Formula & System & Functional & Remark & Quadrupole coupling C_Q of ¹⁷O [MHz] \\
\hline
a-In–Ga–Zn–O with cation ratio In:Ga:Zn = 5:1:6 & O atom (bonded to 1 Ga and 3 Zn; 2.76 Å from the defect) at an O vacancy holding two H (charge 0; as one H on metal and a hydroxyl; the missing O was bonded to 2 In and 1 Ga; nearest metals Ga at 1.9 Å, In at 2.3 Å, In at 2.5 Å, Zn at 3.2 Å and Zn at 3.8 Å) & HSE06 on r²SCAN geometries & such values missed their lab check; a learned potential made the glass; it may ionize in a larger cell & 2.40 \\
amorphous In-Zn-O with In:Zn = 2:1 & O atom (bonded to 4 In; 3.53 Å from the defect) at an O vacancy holding one H (charge -1; as H on metal; the missing O was bonded to 4 In; nearest metals In at 1.7 Å, In at 2.4 Å, In at 2.5 Å, In at 2.5 Å and Zn at 2.8 Å) & HSE06 on r²SCAN geometries & such values missed their lab check; a learned potential made the glass; it may ionize in a larger cell; metals trap two of the electrons, and in HSE06 such forms are almost never as stable as charge +1; includes a lasting rearrangement of the glass; the sign means little, as η is near 1 & 2.83 \\
a-In–Ga–Zn–O with cation ratio In:Ga:Zn = 1:3:2 & O atom (bonded to 2 Ga and 1 Zn at 1.84 to 1.97 Å), defect-free, quenched sample 6 & HSE06 on r²SCAN geometries & such values missed their lab check; a learned potential made the glass & 4.97 \\
a-In–Ga–Zn–O with cation ratio In:Ga:Zn = 2:3:1 & O atom (bonded to 1 In and 2 Ga; 2.42 Å from the defect) at an O vacancy (charge 0; the missing O was bonded to 2 In and 1 Ga; nearest metals Ga at 1.5 Å, In at 1.7 Å, In at 2.5 Å, Ga at 2.8 Å and Zn at 3.1 Å) & HSE06 on r²SCAN geometries & such values missed their lab check; a learned potential made the glass & 5.98 \\
amorphous Ga-Zn-O with Ga:Zn = 5:1 & O atom (bonded to 3 Ga at 1.85 to 1.89 Å) (the 4th highest in coupling of 4 such), defect-free, quenched sample 8 & HSE06 on r²SCAN geometries & such values missed their lab check; a learned potential made the glass & 4.33 \\
amorphous In-Zn-O with In:Zn = 1:3 & O atom (bonded to 1 In and 3 Zn; 3.30 Å from the defect) at interstitial H (charge -1; as a hydroxyl; nearest metals In at 2.6 Å, Zn at 2.7 Å, In at 2.7 Å, Zn at 2.9 Å and Zn at 2.9 Å) & LAK on r²SCAN geometries & such values missed their lab check; a learned potential made the glass; it may ionize in a larger cell; metals trap two of the electrons, and in HSE06 such forms are almost never as stable as charge +1; includes a lasting rearrangement of the glass & 3.28 \\
amorphous In-Zn-O with In:Zn = 1:1 & O atom (bonded to 2 In and 2 Zn; 3.49 Å from the defect) at an O vacancy holding two H (charge +2; as one H on metal and a hydroxyl; the missing O was bonded to 2 In and 2 Zn; nearest metals Zn at 1.9 Å, In at 2.1 Å, Zn at 2.6 Å, In at 3.0 Å and In at 3.6 Å) & HSE06 on r²SCAN geometries & such values missed their lab check; a learned potential made the glass & 3.17 \\
amorphous In-Ga-O with In:Ga = 2:1 & O atom (bonded to 3 In and 1 Ga; 3.83 Å from the defect) at an O vacancy holding one H (charge -1; as H on metal; the missing O was bonded to 2 In and 1 Ga; nearest metals Ga at 1.8 Å, In at 2.0 Å, In at 2.4 Å, In at 3.4 Å and In at 3.5 Å) & HSE06 on r²SCAN geometries & such values missed their lab check; a learned potential made the glass; it may ionize in a larger cell; metals trap two of the electrons, and in HSE06 such forms are almost never as stable as charge +1; includes a lasting rearrangement of the glass & -3.67 \\